Simulation summary

4H-carborundum, B-Cl pair (B_Si–Cl_C), 4H polytype, charge -1, spin 1/2, on the hexagonal site of C and the quasi-cubic site of Si, about C1 symmetry / DD-PBE0 on HSE06 geometries / net spin on all the B atoms 0.00 electrons / net spin on all the C atoms 0.30 electrons / net spin on all the Cl atoms 0.02 electrons / net spin on all the Si atoms 0.68 electrons
β-trisilicon tetranitride (P63/m), B-Mg pair (B_Si–Mg_Si), charge 0, spin 1/2, about C1 symmetry / r2SCAN on HSE06 geometries / net spin on all the B atoms 0.00 electrons / net spin on all the Mg atoms 0.00 electrons / net spin on all the N atoms 0.95 electrons / net spin on all the Si atoms 0.05 electrons
h-boron nitride (P63/mmc), Be-vacancy pair (Be_B–V_B), at the measured lattice, charge -1, spin 1/2, about C1 symmetry / r2SCAN on HSE06 geometries / net spin on all the B atoms 0.02 electrons / net spin on all the Be atoms 0.00 electrons / net spin on all the N atoms 0.98 electrons
alpha-gallium mononitride, B-P pair (B_Ga–P_N), charge +1, spin 1/2, about Cs symmetry / r2SCAN on HSE06 geometries (remark: this charge is never the stable one) / net spin on all the B atoms 0.04 electrons / net spin on all the Ga atoms 0.03 electrons / net spin on all the N atoms 0.62 electrons / net spin on all the P atoms 0.30 electrons
hafnon (hafnium(IV) silicate), B-P pair (B_Si–P_Si), charge +1, spin 1/2, about Cs symmetry / DD-PBE0 on HSE06 geometries / net spin on all the B atoms -0.01 electrons / net spin on all the Hf atoms -0.02 electrons / net spin on all the O atoms 1.03 electrons / net spin on all the P atoms 0.00 electrons / net spin on all the Si atoms 0.00 electrons